At the r²SCAN level, the Mössbauer signal from 193Ir nuclei in CrRuIr₆ in P4/mmm, tetragonal shows a ⟨δ⟩ relative to Ir metal of 0.50 mm/s.

According to r²SCAN, the 193Ir Mössbauer spectrum of VCr2Ir3 in Cmmm has a ⟨δ⟩ relative to Ir metal of 1.19 mm/s.

According to r²SCAN, the 193Ir Mössbauer spectrum of Bi2CuIrO6 in P-1 has a ⟨δ⟩ relative to Ir metal of -0.98 mm/s.

At the r²SCAN level, the Mössbauer signal from 193Ir nuclei in Ba₄CuIr₂O₉ in P1, triclinic shows a ⟨δ⟩ relative to Ir metal of -0.72 mm/s.

At the r²SCAN level, the Mössbauer signal from 193Ir nuclei in IrTeSe₂ in P1, triclinic shows a ⟨δ⟩ relative to Ir metal of -0.76 mm/s.

At the r²SCAN level, the Mössbauer signal from 193Ir nuclei in Ir₆CuGa₅ in Cmmm, orthorhombic shows a ⟨δ⟩ relative to Ir metal of -1.23 mm/s.

According to r²SCAN, the Mössbauer signal from 193Ir nuclei in Ti₁₃Ir₈Al₉ in R3m, rhombohedral has a ⟨δ⟩ relative to Ir metal of 1.55 mm/s.

At the r²SCAN level, the Mössbauer signal from 193Ir nuclei in SrIr₂InSn in P4/nmm, tetragonal shows a ⟨δ⟩ relative to Ir metal of -0.17 mm/s.

According to r²SCAN, the Mössbauer signal from 193Ir nuclei in Ir₄Ge₅ in P4̄c2, tetragonal has a ⟨δ⟩ relative to Ir metal of -0.73 mm/s.

At the r²SCAN level, the Mössbauer signal from 193Ir nuclei in La₂Ir₃PdAs₄ in P4̄m2, tetragonal shows a ⟨δ⟩ relative to Ir metal of -0.22 mm/s.

At the r²SCAN level, the Mössbauer signal from 193Ir nuclei in HfTiIr₆ in P4/mmm, tetragonal shows a ⟨δ⟩ relative to Ir metal of 0.65 mm/s.

At the r²SCAN level, the 193Ir Mössbauer spectrum of Cr2FeIr9 in P4/mmm shows a ⟨δ⟩ relative to Ir metal of 0.55 mm/s.

At the r²SCAN level, the 193Ir Mössbauer spectrum of IrSiS in P21 shows a ⟨δ⟩ relative to Ir metal of 0.18 mm/s.

At the r²SCAN level, the Mössbauer signal from 193Ir nuclei in Hf₄NiIr₃ in I4/mmm, tetragonal shows a ⟨δ⟩ relative to Ir metal of 1.89 mm/s.

At the r²SCAN level, the Mössbauer signal from 193Ir nuclei in MgIr₅ in R32, rhombohedral shows a ⟨δ⟩ relative to Ir metal of 0.17 mm/s.

According to r²SCAN, the Mössbauer signal from 193Ir nuclei in Ca₂Ir₃PdSi₄ in P4̄m2, tetragonal has a ⟨δ⟩ relative to Ir metal of 1.06 mm/s.